Q: What does ωB97M-V//ωB97X-D3(BJ) give for the gas-phase ion-pair formation e⁻ + SH(NEt2) → SH⁻ + NEt2⁺ (rearranged) + e⁻ (remark: not checked against measurements)?
A: The thermochemical threshold at 0 K is 5.33 eV.

Q: What does HISS give for Sb on Si's site next to interstitial H in diamond cubic Si (space group Fd-3m) (net spin 0 μB at charge +2 and 1 μB at charge +1) (remark: one charge is never the lowest (negative U); the pair isn't bound at some charges)?
A: The ΔQ in the one-dimensional configuration coordinate diagram (+2/+1) is 0.94 amu^½ Å and the maximum displacement of any atom between the q = +2 and q = +1 geometries is 0.16 Å.

Q: What does rev-vdW-DF2 give for Zn(C₂H₅)₂F* → Zn(C₂H₅)F* + C₂H₅* on Ru(0001) (remark: this method missed its lab check)?
A: The activation energy from the adsorbed reactant is 0.03 eV.

Task: estimate the PBEsol on r2SCAN geometries result for Pd replacing Mo at a stacking fault with (110) fault plane in MoSi₂ (space group I4/mmm) (fault vector 1/4[11̄1]) (remark: not checked against measurements).
Answer: ΔE_seg (site adjacent to the fault plane, nearest position, negative = segregation favored) 0.549 eV and E_seg at the most stable site near the fault, negative for binding -0.049 eV

Task: estimate the CCSD(T)//ωB97X-D3(BJ) result for the gas-phase dissociation WO(OMe) → WO + OCH3 (remark: not checked against measurements; a ground state's spin is unsure).
Answer: BDE(0 K) 4.33 eV

Q: What does r2SCAN+rVV10 give for a free-standing (110) slab of monoclinic (P21/c) ZrO₂ with 8 cation layers (2 O removed per 39 Å² of each surface, with 2 F added in place of each) (remark: not checked against measurements)?
A: The average bond length in cation layer 1 from the surface (averaged over both surfaces) is 2.059 Å, the average bond length in cation layer 2 from the surface (averaged over both surfaces) is 2.134 Å, the average bond length in cation layer 3 from the surface (averaged over both surfaces) is 2.146 Å and the average bond length in cation layer 4 from the surface (averaged over both surfaces) is 2.145 Å.

Q: What does transition-state theory on r2SCAN+rVV10 give for the etch step (*O)3Si(OH) + H2O(g) → (*O)2Si(OH)2 + *OH (H2O breaking the Si-O back bond) on amorphous SiO₂ surface with OSiMe3 and OH coverages of 2.1 and 2.1 nm⁻², respectively (Si site with initial Si-O bond lengths of 1.60, 1.61, 1.62 and 1.65 Å, cleavage of the 1.65 Å bond, 1.45 nm² surface cell) (remark: this method missed its lab check on barriers; a higher saddle may lie on the way; one patch of a glass that a learned potential made; one site of one small amorphous model)?
A: The log10(r/s⁻¹) for barrier crossing per vacant site from the gas at 1 Torr and 25 °C is -14.6, the log10(r/s⁻¹) for barrier crossing per vacant site from the gas at 1 Torr and 250 °C is -7.5, the log10(r/s⁻¹) for barrier crossing per vacant site from the gas at 1 Torr and 600 °C is -3.7, the log10 of the forward rate constant (s⁻¹) at 25 °C, starting from the adsorbed reactant is -13.3, the log10 of the forward rate constant (s⁻¹) at 250 °C, starting from the adsorbed reactant is -2.4 and the log10 of the forward rate constant (s⁻¹) at 600 °C, starting from the adsorbed reactant is 3.3.

Q: What does HSE06 on r2SCAN geometries give for an O atom (neighbours Zn at 1.93 Å (which has 4 O), Zn at 1.93 Å (4 O), Ga at 1.97 Å (5 O), In at 2.34 Å (6 O); 2.74 Å from the defect) at interstitial H (charge 0; as H on metal; nearest metals Zn at 1.8 Å, Zn at 2.3 Å, In at 3.2 Å, Ga at 3.2 Å and In at 3.3 Å) in InGaZnO₄ in the amorphous phase (remark: a learned potential made the glass; the structure isn't a minimum in HSE06; this form is never the stable one in HSE06)?
A: The isotropic ¹⁷O hyperfine constant a_iso is -13.3 MHz, the ¹⁷O hyperfine principal value (smallest in magnitude) is -5.4 MHz, the intermediate-magnitude ¹⁷O A-tensor principal component is -5.5 MHz and the principal ¹⁷O hyperfine coupling constant of largest magnitude is -29.0 MHz.

Q: What does harmonic transition-state theory on rev-vdW-DF2 give for the reaction Mo(C6H6)2* → Mo(cyclo[CCHCHCHCHCH])(C6H6)* + H* on Mo(110) precovered with 11.4 O per nm² (1.75 nm² cell) (remark: this method missed its lab check on clean surfaces' barriers; the layer rearranges into a higher form than its reference, and a lower one may exist; the layer has a lower arrangement that the search missed; the barrier may be too high, as the path starts above the reactants' lowest state)?
A: The log10 of the backward rate constant in site⁻¹ s⁻¹ at 300 °C and unit coverages is -8.8.

Q: What does detailed balance with unit sticking on rev-vdW-DF2 give for adsorbed SiH₃OC(CH₃)(CHC(CH₃)(O)) on NiSi(111) with Ni/Si termination (remark: this method missed its lab check on binding energies; a lower, chelated state may have been missed)?
A: The log10(k_des/s⁻¹) at 200 °C is -3.1, the log10(k_des/s⁻¹) at 300 °C is 0.8 and the log10(k_des/s⁻¹) at 400 °C is 3.5.

Task: estimate the ωB97M-V//r2SCAN+rVV10 result for the reaction InH* + F* + H2(g) → InH2* + HF(g) at a top In atom (originally bonded to 6 F) on InF₃(011̄2) facet (1.17 nm² slab cell) (remark: not checked against measurements; a state may be metastable).
Answer: reaction energy of the ligand's uptake 0.82 eV

Q: What does ωB97M-V//r2SCAN+rVV10 give for TiCl4 adsorbed on bare monoclinic HfO2(001) (coverage 0.95 per nm², reacted: split into TiCl3 (on Hf and O) and Cl (on Hf), 1 Ti-Cl bond opened) (remark: not checked against measurements; the surface is metastable, as it has a lower form; other products may be lower)?
A: The adsorption energy of the reacted state relative to the gas-phase molecule (negative if exothermic) is -4.41 eV.

Task: estimate the LAK on r2SCAN geometries result for rhombohedral InGaZnO₄ (R3m) with Hf substituting for 25% of the In (3.1×10²¹ dopants per cm³) (Ga/Zn layer-ordered crystal, periodic neutral dopants, pristine r2SCAN cell, no SOC) (remark: not checked against measurements).
Answer: εF − εc for rigid undoped-host bands at matched electron concentration 1.952 eV and density of states at EF with the host bands unperturbed and EF shifted to give the same electron concentration 3.4e+21 per eV per cm³

Q: What does DFT-PBEsol give for Ge on Ir's site next to a vacancy of Ir in fcc Ir (space group Fm-3m) (in the lowest form on its migration path) (remark: this method missed its lab check)?
A: The relaxation volume ΔV_rel is -4.6 Å³.

Task: estimate the r2SCAN on r2SCAN+rVV10 geometries result for a free-standing (111) slab of monoclinic (P21/c) Hf₀.₅Zr₀.₅O₂ with 8 cation layers (Hf and Zr ordered on alternating planes, unpassivated) (remark: not checked against measurements).
Answer: γ_surf (mean of both faces) 1.41 J/m², E_rel (reference: bulk monoclinic P21/c) 269.2 meV per cation and absolute difference in E_vac between the top and bottom surfaces 0.02 eV

Task: estimate the harmonic transition-state theory on RPBE//rev-vdW-DF2 result for *CHCHCHCHCO → *CCHCHCHCO + *H over Rh(111).
Answer: 200 °C forward rate constant, log10(k/s⁻¹) 8.0, 300 °C forward rate constant, log10(k/s⁻¹) 9.0, 400 °C forward rate constant, log10(k/s⁻¹) 9.7 and log10 of the backward rate constant in site⁻¹ s⁻¹ at 300 °C and unit coverages 8.6

Task: estimate the r2SCAN+rVV10 result for the etch step *Al + *OH + HF(g) + NH3(g) → *Al-F + H2O(g) + NH3(g) (HF turning OH into H2O, with NH3 as the proton's relay) on AlN(0001) with 75% of the top-layer Al atoms terminated by OH and 25% by H₂O (A_cell = 1.00 nm²) (remark: other bonds change too; the polar slab has an unscreened field; the saddle covers only a later part of the step; the surface is metastable, as it has a lower form; charges from the smooth valence density).
Answer: net atomic charge of the reacting O in the TS from Bader analysis -1.46 e, net atomic charge of the reacting F in the TS from Bader analysis -0.82 e and net atomic charge of the reacting N in the TS from Bader analysis -1.28 e

Task: estimate the rev-vdW-DF2 result for Ir(acac)(CO)2 adsorbed on Si-terminated IrSi(011) (axes b < a < c) (acac: acetylacetonate) (remark: this method missed its lab check).
Answer: E_ads (negative if bound) -2.76 eV and formation energy w.r.t. Ir(s) + CH₄(g) + H₂O(g) + H₂(g) 6.98 eV

Q: What does RPBE//rev-vdW-DF2 give for atomic Ir adsorbed on Al/Ir-terminated IrAl(110) (remark: the same calculation in rev-vdW-DF2 missed its lab check)?
A: The formation energy, Ir(s) reference is 1.53 eV.

Task: estimate the transition-state theory on ωB97M(2)//PBE0-D3(BJ) result for the gas-phase reaction InEt3 + HF → InEt2F + C2H6 (remark: not checked against measurements; the reactants first form a complex; the barrier from the reactants' complex may be much higher).
Answer: base-10 logarithm of the per-molecule reaction rate in s⁻¹ at 200 °C and p(co-reactant) = 100 Pa 2.4, base-10 logarithm of the per-molecule reaction rate in s⁻¹ at 300 °C and p(co-reactant) = 100 Pa 2.4 and base-10 logarithm of the per-molecule reaction rate in s⁻¹ at 400 °C and p(co-reactant) = 100 Pa 2.5

Q: What does ωB97M-V//ωB97X-D3(BJ) give for gaseous SnMe2(dmp) (name: (3-dimethylaminopropyl)dimethyltin) (remark: not checked against measurements)?
A: The adiabatic ionization energy is 4.43 eV.

Task: estimate the DD-r2SCAN result for interstitial Ta in 4H-SiC (space group P63mc) (net spin 1 μB at charge +4 and 0 μB at charge +3) (remark: the same atoms are lower as another defect; an unsure charge correction; such barriers missed their lab check, and real ones can be far lower).
Answer: classical hole capture barrier at charge +3 from the configuration coordinate diagram 0.00 eV and Marcus hole-capture barrier, q = +3 0.00 eV

Q: What does HSE06+D3(BJ)//r2SCAN+rVV10 give for a 4-atom Mo cluster on bare MgO(100) (lowest form found, unreacted with the surface) (remark: the same calculation in r2SCAN+rVV10 missed its lab check; the program warned about an electronic state)?
A: The per-atom dissociation energy of the supported cluster into isolated adatoms is 2.02 eV, the average binding energy per atom of the supported cluster, free-atom reference (positive = bound) is 2.87 eV and the E_2 + E_2 − EN (adsorbed clusters, N the total number of atoms) is 2.64 eV.

Task: estimate the DFT-HSE06 result for an adatom of Se on the S face on free-standing monolayer MoSSe (Janus 2H).
Answer: q at EF = E_VBM + Eg/2 0.00 e and sole stable charge state 0.00 e

Q: What does r2SCAN ΔSCF give for an In atom (with a share of the trapped electrons; neighbours O at 2.07, 2.10 and 2.11 Å; nearest metal In at 2.86 Å; 4.0 Å from the defect) at an O vacancy holding one H (charge -1; as H on metal; the missing O was bonded to 1 In and 2 Ga; nearest metals Ga at 1.9 Å, In at 2.0 Å, Ga at 2.7 Å, Zn at 3.1 Å and Zn at 3.3 Å) in amorphous mixed oxide of indium, gallium and zinc in the atomic proportions 2:1:1 (remark: not checked against measurements; a learned potential made the glass; it may ionize in a larger cell; metals trap two of the electrons, and in HSE06 such forms are almost never as stable as charge +1; without the cell's charged background, about 0.2 eV higher per unit of positive charge)?
A: The In 3d chemical shift in binding energy, referenced to the average of all In sites in the defect-free film is -0.53 eV.

Q: What does r2SCAN+rVV10 give for the reaction HfCl4 → HfCl3* + Cl* at a full inhibitor layer of butanethiol (bound by BuSH + OH* → C4H9S* + H2O; 5.6 per nm²), less one molecule per cell, on native copper oxide modeled as Cu₂O(100) with 5.6 bridging OH nm⁻² (in-plane cell area 1.43 nm²) (remark: not checked against measurements; a product has no bond to the surface, and might desorb; a surface atom is drawn up, over an unknown barrier)?
A: The final-state energy with products adsorbed, relative to reactants at infinite separation is -1.19 eV.

Task: estimate the DFT-HSE06 result for a substitutional phosphorus impurity at the silicon site in beta-Si₃N₄ (space group P6₃/m) (overall spin moment 1 μB when the defect charge is 0, 0 μB when it is -1, metastable arrangement when it is 0) (remark: one charge is never the lowest (negative U); it has rearranged away from the named sites).
Answer: ΔQ in the one-dimensional configuration coordinate diagram (0/-1) 8.27 amu^½ Å and maximum displacement of any atom between the q = 0 and q = -1 geometries 1.37 Å

Task: estimate the rev-vdW-DF2 result for a bilayer of WSSe (Se-W-S from the bottom) on MoSe2 midway between AbA BaB and AbA CbC stacking (registry given bottom first, anions in caps, strained to a shared lattice constant a) (remark: not checked against measurements; sensitive to the choice of valence shells).
Answer: stacking energy relative to AbA BaB 26.66 meV per unit cell and vertical distance between the nearest atomic planes of adjacent layers 3.342 Å

Q: What does ωB97M-V/SMD//B3LYP-D4 give for the reaction intermediate for cleavage of the V–O bond in VO(OH)₂-OVO(OH)₂ (V₂O₅ cluster model) by HF in aqueous solution (3 further explicit waters, etchant at 1 mol/L, a path on which the metal first binds the new group; at this point: with the bond whole and a new group other than water on the metal)?
A: The Wiberg bond order (WBO) of the vanadium–oxygen bond to the leaving group is 0.72, the IAO net charge q(V) of the central atom is 1.49 e, the charge of the departing O atom in the intrinsic atomic orbital basis is -0.76 e and the V-F Wiberg bond order (new bond) is 0.66.

Task: estimate the DFT-HSE06 result for the complex formed by an oxygen interstitial and a substitutional silicon impurity at the gallium site in monoclinic Ga₂O₃ (q = 0, S = 1/2, 4-fold coordinated Ga site with a mean O–Ga distance of 1.84 Å, approximate C1 symmetry) (remark: this charge is never the stable one).
Answer: total gallium spin population -0.02 electrons, total oxygen spin population 1.03 electrons and total silicon spin population -0.01 electrons

Q: What does r2SCAN-D4/SMD//B3LYP-D4 give for the aqueous reaction H8N4Si2 (SMILES N[Si]1(N)N[SiH2]N1) + H3PO4 → Si(NH2)2(NHSiH2NH2)(OP(O)(OH)2) (purely implicit solvation in pure water, undissociated molecules at 1 M) (remark: checked against only a few measurements)?
A: The Gibbs free energy of reaction at 25 °C is -134.0 kJ/mol.

Task: estimate the RPBE//r2SCAN+rVV10 result for an inhibitor layer of hexamethyldisilazane (bound by SiMe3(NHSiMe3) → Si2C6H18N* + ½ H2) on Cu(111) (clean surface) (in-plane cell area 1.48 nm²) (remark: r2SCAN+rVV10 missed its lab check on layers' densities and losses; this layer may not form).
Answer: reaction energy per added molecule from 0 to 0.7 per nm² 1.96 eV, reaction energy per added molecule from 0.7 to 1.3 per nm² 1.56 eV and reaction energy per added molecule from 1.3 to 2 per nm² 2.41 eV